First-principles data

Ti2Sr2O5 [P4/mmm], neutral point defect Sr_i, vs. pure elements, 36 atoms/cell
functional: PBEsol
formation energy E_f: 7.45 eV

WMnPd14 [P4/mmm], neutral Mn-on-Pd antisite (site 1 of 5), 32-atom cell, from the pure elements
functional: PBEsol
formation energy E_f: -0.66 eV

Ga2V5Si [Fmmm], neutral point defect Si_Ga, vs. pure elements, 32 atoms/cell
functional: LDA
remark: doubtful: it includes the strain energy of another functional's geometry
formation energy E_f: -1.13 eV

Al2O3 [Pm], neutral point defect V_O (site 3 of 9), aluminum-rich, 30 atoms/cell
functional: LDA
remark: doubtful: it includes the strain energy of another functional's geometry
formation energy E_f: 1.54 eV

Co2PtNi [P4/mmm], neutral Co-on-Ni antisite, 32-atom cell, from the pure elements
functional: SevenNet-0 (machine-learned potential)
formation energy E_f: 0.12 eV

Pt2Hf3S3Se7 [P3m1], neutral point defect V_Pt (next to 6 S), vs. pure elements, 45 atoms/cell
functional: rev-vdW-DF2
formation energy E_f: 4.11 eV

W2VCN2 [P3m1], neutral point defect Vac_C, vs. pure elements, 24 atoms/cell
functional: rSCAN
remark: doubtful: it includes the strain energy of another functional's geometry
formation energy E_f: 2.35 eV

AuPt2Mg3 [P4/mmm], neutral point defect V_Pt, vs. pure elements, 54 atoms/cell
functional: HSE06
remark: doubtful: it includes the strain energy of another functional's geometry
formation energy E_f: 2.05 eV

Ir2ZrCa [P4/mmm], neutral point defect V_Ca, vs. pure elements, 32 atoms/cell
functional: PBEsol
formation energy E_f: 3.08 eV

In6N5As [P3m1], neutral point defect V_In (site 6 of 6), vs. pure elements, 36 atoms/cell
functional: LDA
remark: doubtful: it includes the strain energy of another functional's geometry
formation energy E_f: 4.96 eV

Pd3Ca2Sb2 [C2/m], neutral point defect V_Sb, vs. pure elements, 28 atoms/cell
functional: PBEsol
formation energy E_f: 2.31 eV

Ti3ZrGe2 [I4mm], neutral point defect V_Zr, vs. pure elements, 30 atoms/cell
functional: r²SCAN
formation energy E_f: 4.11 eV

GaPd2Y2 [P4/mbm], neutral point defect V_Pd, vs. pure elements, 30 atoms/cell
functional: r²SCAN
formation energy E_f: 1.40 eV

Ti2Hf4CN5 [P3m1], neutral point defect V_Hf (site 4 of 4), vs. pure elements, 48 atoms/cell
functional: PET-OMat-S (machine-learned potential)
formation energy E_f: 5.17 eV

YScCSe [P63mc], neutral Y interstitial, 32-atom cell, from the pure elements
functional: PET-OMat-S (machine-learned potential)
formation energy E_f: 4.97 eV

Ba2Pt6BSb [R-3m], neutral Ba vacancy, 30-atom cell, from the pure elements
functional: r²SCAN
formation energy E_f: 3.81 eV

GaRh8Y3 [Cm], neutral point defect V_Rh (site 1 of 4), vs. pure elements, 36 atoms/cell
functional: r²SCAN
remark: doubtful: it includes the strain energy of another functional's geometry
formation energy E_f: 1.06 eV

ZnAu7Sr2 [P-4m2], neutral point defect V_Au (site 2 of 5), vs. pure elements, 30 atoms/cell
functional: PET-OMat-S (machine-learned potential)
formation energy E_f: 0.59 eV

Ca2Cu4GaSi3 [P-4m2], neutral Ca vacancy, 30-atom cell, from the pure elements
functional: mBEEF
remark: doubtful: it includes the strain energy of another functional's geometry
formation energy E_f: 3.61 eV

Zr2Ti2CrN5 [R3m], neutral Ti-on-Zr antisite (site 2 of 2), 40-atom cell, from the pure elements
functional: r2SCAN+rVV10
remark: doubtful: it includes the strain energy of another functional's geometry
formation energy E_f: 0.00 eV

YCuF6 [R-3], neutral Y-on-Cu antisite, 32-atom cell, from the pure elements
functional: SevenNet-l3i5 (machine-learned potential)
formation energy E_f: -10.41 eV

Ba3As2P [P-62m], neutral point defect P_As, vs. pure elements, 36 atoms/cell
functional: r2SCAN+D4
formation energy E_f: 0.18 eV

InZn3Pd4Sr2 [P-4m2], neutral point defect V_Zn (5-fold site), vs. pure elements, 30 atoms/cell
functional: HSE06
remark: doubtful: it includes the strain energy of another functional's geometry
formation energy E_f: 1.20 eV

Rh2BaB2 [I4/mmm], neutral point defect V_B, vs. pure elements, 25 atoms/cell
functional: PBEsol
formation energy E_f: 1.76 eV